Calculated properties

According to PW6B95-D3(BJ)//ωB97X-D3(BJ), the product complex of the gas-phase silylation Co(acac)2 + SiH2Cl2 → Co(SiHCl2)(acac) + Hacac (quartet; Hacac: acetylacetone (enol), acac: acetylacetonate) (remark: not checked against measurements) has a H$_{rel}$ (298 K, separated reactants as zero) of 58.3 kJ mol⁻¹.
According to DFT-HSE06, interstitial O near the interface of orthorhombic Hf0.5Zr0.5O2(100) on amorphous SiO2 (0.8 Å into the amorphous SiO2 from interface 2, bonded to 1 O + 1 Si at charge +2, bonded to 1 Hf + 2 Si at charge -2) (remark: one site in one model; includes a wider rearrangement of the stack; its rebonding leaves an atom further out short of a bond; this method missed its lab check) has a Fermi energy, from the orthorhombic Hf$_{0.5}$Zr$_{0.5}$O$_2$ VBM, at which charge states +2 and +1 are equally stable of 1.33 eV, an adiabatic (+2/+1) trap level below the orthorhombic Hf$_{0.5}$Zr$_{0.5}$O$_2$ conduction band of 4.24 eV, a (+2/+1) charge transition level above the a-SiO$_2$ VBM of 1.80 eV and a (+2/+1) charge transition level below the CBM of amorphous SiO$_2$ of 5.67 eV.
At the ωB97X-D3(BJ) level, the transition state of the gas-phase abstraction ReCl5 + CH3 → ReCl4 + CH3Cl (quartet path) shows a d(Re–Cl) of the breaking bond of 2.20 Å, a breaking-bond Re-Cl MBO of 1.15, a r(C–Cl) for the bond being formed of 2.55 Å and a Mayer bond order of the forming C-Cl bond of 0.18.
According to r2SCAN+rVV10, polar orthorhombic (Pca21) Hf0.5Zr0.5O2 with Y on 12.5% of the cation sites and F on 6.25% of the anion sites (stress-free, one quasi-random Hf14Zr14Y4O60F4 cell, single domain, axis 1 the long one and 3 along the polarization as counted from fluorite) (remark: not checked against measurements) has a C$_{44}$ of 85 GPa, a C$_{55}$ of 83 GPa and a C$_{66}$ of 117 GPa.
At the HISS level, the oxygen vacancy with 2 added hydrogen atoms near the interface of Al$_2$O$_3$ on Ga-terminated GaAs(001) (0.1 Å into the amorphous Al2O3 from interface 1, the upper cation-terminated (001) face of GaAs against Al2O3) (remark: one site in one model; includes a wider rearrangement of the stack; a lower structure may be missing; not checked against measurements) shows an energy released on binding 2 free H atoms at constant charge +2 of 3.71 eV and a binding energy relative to 2 free H atoms (positive if bound), Fermi level at mid-gap of GaAs of 3.71 eV.
According to B3LYP-D4/C-PCM, H$_3$PO$_4$ attack on a Si(OH)$_2$F-OSiH$_3$ cluster representing SiO$_2$ with Si–O bond rupture in aqueous medium (no further explicit waters, etchant at 1 mol/L, associative path) (remark: this method missed its lab check) has a Gibbs free energy increase at 25 °C between the two points that define the ωB97M-V barrier of 63.3 kJ mol⁻¹.
According to r2SCAN-D4/SMD//B3LYP-D4, the aqueous cleavage of the Si-O bond of Si(CH2OH)(OH)2-OSiH3 (a cluster model of a low-k film or a silane's monolayer) by H3PO4 (3 further explicit waters, etchant at 1 mol/L, associative path) (remark: this method missed its lab check) has a Gibbs energy change ΔG for forming the prereaction complex from the separated reactants at 25 °C of -1.8 kJ mol⁻¹, a free energy of intermediate 1 (adduct) at 25 °C with respect to the separated reactants of 36.6 kJ mol⁻¹, a G(TS2) − G(separated reactants) for H transfer at 25 °C of 50.8 kJ mol⁻¹, a Gibbs energy ΔG of the 2nd intermediate (addition complex) relative to the infinitely separated reactants at 25 °C of 51.8 kJ mol⁻¹, a free energy of the third transition state (Si-O bond breaking) with respect to the isolated reactants at 25 °C of 55.6 kJ mol⁻¹ and a ΔG$_{PC}$ relative to isolated reactants (T = 25 °C) of 17.7 kJ mol⁻¹.
At the transition-state theory on ωB97M-V//r2SCAN+rVV10 level, the etch step *AsH2 + *AsH → *As + AsH3(g) (AsH3 forming from AsH2 and a neighbouring AsH; once the site has reacted with 3 HBr) on clean InAs(110) surface (1.57 nm² cell) (remark: not checked against measurements; a higher saddle may lie on the way; the initial surface may have a lower form) shows a log10 of the rate constant for crossing the barrier (in s⁻¹) at 25 °C of -14.9, a log10 of the rate constant for crossing the barrier (in s⁻¹) at 250 °C of -2.7 and a log10 of the rate constant for crossing the barrier (in s⁻¹) at 600 °C of 3.9.
At the rev-vdW-DF2 level, an ordered monolayer of the carboxylic acid C12H22O2 (R-COOH → RCOO* + ½ H2, R = undec-10-enyl) on pristine (111) facet of Au (remark: this kind of calculation missed its lab check; without the herringbone reconstruction) shows a surface density that minimises the energy per adsorbed molecule (3.92, 4.58 and 5.49 compared) of 5.49 molecules/nm².
According to r2SCAN-D4/SMD//B3LYP-D4, F⁻ attack on a HfF$_3$-OHf(OH)$_3$ cluster representing HfO$_2$ with Hf–O bond rupture in aqueous medium (3 further explicit waters, etchant at 1 mol/L, a path on which the metal first binds the new group) (remark: this method missed its lab check; the change with temperature is unreliable; the metal has fewer neighbors than in many solids, so may react far more easily than its film; the metal may hold too few waters; ωB97M-V's barriers on metals are below measured ones; forms with a further bridge, which can be much lower, were left out) has a log10 of the per-bond transition state theory rate in s⁻¹ at 80 °C in 1 M etchant of 2.9.
According to HSE06 on r2SCAN geometries, an O atom (bonded to 2 In and 1 Zn; 3.54 Å from the defect) at an O vacancy (charge +2; the missing O was bonded to 3 In and 1 Zn; nearest metals Zn at 2.0 Å, In at 2.2 Å, In at 2.6 Å, Zn at 2.8 Å and In at 3.2 Å) in amorphous InGaZnO_x (In/Ga/Zn molar ratio 2/1/2) (remark: such values missed their lab check; a learned potential made the glass) has a ¹⁷O quadrupole coupling constant (C_Q) of 4.85 MHz.
According to PBEsol on HSE06 geometries, the Sc–Ti complex (Sc$_{\mathrm{Si}}$–Ti$_{\mathrm{Si}}$) in 4H-carborundum (4H polytype, charge 0, spin 1/2, on the quasi-cubic site of Si and the quasi-cubic site of Si, about C1 symmetry, nucleus: Ti with 4 C at 1.93 to 2.02 Å, part of the defect, 5.13 Å from the atom with the most spin) has a Voronoi spin population of the atom of 0.000 electrons.
At the r2SCAN on HSE06 geometries level, the Bi–Pt complex (Bi$_{\mathrm{Si}}$–Pt$_{\mathrm{Si}}$) in diamond cubic elemental silicon (No. 227) (charge 0, spin 1/2, about Cs symmetry, nucleus: Si with 4 Si at 2.35 to 2.36 Å, 5.6 Å from the atom with the most spin) (remark: the ground state is unsure; the isotropic part lacks core polarization) shows an isotropic HFCC of ²⁹Si of -29.7 MHz and an anisotropic ²⁹Si hyperfine constant b (A∥ = a + 2b) of -3.82 MHz.
At the r2SCAN+rVV10 level, wurtzite AlN with Zn on 16.7% of the cation sites and Zr on 16.7% of the cation sites ((0001) film at -1% biaxial strain, one quasi-random Al32Zn8Zr8N48 cell, uniform polarization reversal through the layered hexagonal structure) (remark: not checked against measurements) shows a ferroelectric switching barrier of 377.0 meV per formula unit, a relative energy of the reversed state (initial state = 0, dopants not redistributed) of -8.1 meV per formula unit and a ½ΔP on switching, c-axis component of 124.6 μC/cm².
According to DFT-r2SCAN, vacancy-assisted Ir migration in cubic Ta (elemental tantalum) (No. 229) (on Ta's site, paired with a vacancy of Ta) (remark: not checked against measurements) has a migration barrier in all three dimensions of 2.20 eV, a highest transition-state energy among the impurity hops, referenced to the ground-state impurity–vacancy complex of 2.20 eV and a solute–vacancy binding energy (positive = attractive) of 0.35 eV.
According to rev-vdW-DF2, the reaction NiCp(NO)* → Ni(Cp)* + NO* on Si-terminated NiSi2(111) precovered with 5.2 I per nm² (1.15 nm² cell) has a Ni-N bond length in the transition state (breaking bond) of 2.63 Å, an imaginary frequency of the transition state (magnitude, rigid slab) of 80 cm⁻¹, a transition-state net Bader charge of the adsorbate of -0.63 e and a ZPE correction to the forward barrier of -0.01 eV.
At the r2SCAN molecular dynamics level, a recoiling Hf atom in HfO2 (monoclinic baddeleyite structure, axes a < b < c, β = 99°, bonded to 7 O, 192-atom cell at 0 K, kicked along [-0.66 0.46 -1], 10° from pointing at a bonded neighbour, on a line that passes 0.4 Å from the O atom 2.2 Å ahead, one trajectory after a recoil of 61.6 eV) shows a displacement of the primary knock-on atom from its lattice site at 1043.43 fs of 4.99 Å.
According to PW6B95-D3(BJ)//ωB97X-D3(BJ), gas-phase ligand exchange between ReF$_6$ and SiH$_2$I$_2$ to form ReF$_5$I and SiH$_2$FI (remark: not checked against measurements; strong spin-orbit coupling is left out) has a ΔH‡ (298 K, doublet path, vs. separated reactants) of 83.4 kJ mol⁻¹.
According to r2SCAN molecular dynamics, the recoil ejection of AlF2 from the surface of amorphous Al$_2$O$_3$ bearing F, in a rearranged configuration (kick along the outward normal to the group AlF2 as a whole with ligands that it shared with its neighbours, which has 4 Al-O and 2 F-Al bonds to the surface and whose Al lies 2.99 Å below the highest atom, 1.11 nm² cell at 0 K) (remark: not checked against measurements; a learned potential made the glass) has an estimated outward kinetic energy E$_k$ retained by AlF$_2$ after ejection by a recoil of 22.45 eV of 3.26 eV and an estimated outward kinetic energy E$_k$ retained by AlF$_2$ after ejection by a recoil of 23.28 eV of 5.25 eV.
At the DFT-r2SCAN level, a Zn atom (bonded to 4 O; 3.64 Å from the defect) at interstitial H (charge -1; as a hydroxyl; nearest metals Zn at 2.4 Å, Zn at 2.6 Å, Zn at 2.6 Å, Zn at 2.6 Å and Zn at 2.7 Å) in amorphous GaZnO_x (Ga/Zn = 1/2) (remark: such values missed their lab check; a learned potential made the glass; metals trap two of the electrons, and in HSE06 such forms are almost never as stable as charge +1; includes a lasting rearrangement of the glass) shows a ⁶⁷Zn NMR quadrupolar coupling parameter C_Q of 32.6 MHz and an EFG asymmetry parameter η of 0.25.
At the r2SCAN+rVV10 level, a free-standing (100) film of 7 cation layers cut from rock salt (Fm-3m) MgO (3×3 cell, bare, doped with 1 Ca for Mg per 79 Å² cell, dopants in the second cation layer) (remark: not checked against measurements) shows an average bond-vector change from doping in cation layer 1, counting from the doped side of 0.04 Å, an average bond-vector change from doping in cation layer 2, counting from the doped side of 0.05 Å, an average bond-vector change from doping in cation layer 3, counting from the doped side of 0.02 Å, an average bond-vector change from doping in cation layer 4, counting from the doped side of 0.01 Å, an average bond-vector change from doping in cation layer 5, counting from the doped side of 0.00 Å and an average bond-vector change from doping in cation layer 6, counting from the doped side of 0.00 Å.
At the PBE0-D3(BJ)//ωB97X-D3(BJ) level, the reactant complex of the gas-phase ligand exchange ScCp2Cl + Si2H6 → ScHCp2 + SiH3SiH2Cl (singlet) (remark: not checked against measurements) shows a H$_{rel}$ (298 K, separated reactants as zero) of -31.1 kJ mol⁻¹.
At the harmonic transition-state theory on rev-vdW-DF2 level, fluorine transfer from adsorbed SiFI3 to the Si-terminated HfSi(210) surface (b < c < a setting) to form adsorbed SiI3 (remark: this method missed its lab check on barriers; it probably has a faster way to split) shows a log10 of the reaction probability per incident gas molecule at 300 °C of 0.0.
According to DFT-r2SCAN, dissolved Rh in hexagonal MoC (molybdenum monocarbide) (No. 187) (rich limits set by the pure elements or spontaneous vacancies, ignoring other compounds) (remark: this method missed its lab check) has a Mo-rich equilibrium activation enthalpy of diffusion via V_Mo, with its most stable site as the zero of energy of 8.79 eV and an equilibrium activation energy for diffusion by the Mo vacancy mechanism, relative to its most stable site (C-rich limit) of 8.36 eV.